Simulation summary

Task: estimate the DFT-PBEsol result for Ga3As2Sb (Cm).
Answer: mean atomic volume 24.6 Å³/atom

Task: estimate the DFT-HSE06 result for FeCu$_{4}$S$_{4}$ (#121).
Answer: mean atomic volume 17.2 Å³/atom